Zn3CoTe4O12 [P-1] / r2SCAN (remark: doubtful) / average electron effective mass 8.72 mₑ
ZrPtSSe3 [Pm], sheet, 2 layers / r2SCAN+D3(BJ) (remark: doubtful) / average electron effective mass 0.50 mₑ
PtGaS [P21, #4] / r2SCAN+SOC (remark: doubtful) / average electron effective mass 0.68 mₑ
W2Mo3S9Se [Cm, #8], isolated sheet, 1L nanosheet / LDA / average electron effective mass 0.41 mₑ
FrCsAu6Se4 [C2/m, #12] / r2SCAN (remark: doubtful) / average electron effective mass 0.35 mₑ
Sb2S3 (antimony sulfide) [P-1, #2], isolated sheet, 2 layers thick / r2SCAN+D3(BJ) / average electron effective mass 0.71 mₑ
ScAgSnS4 [Imma] / r2SCAN / average electron effective mass 0.20 mₑ
In2Al2PSb2As [Cmm2, #35] / r2SCAN (remark: doubtful) / average electron effective mass 0.10 mₑ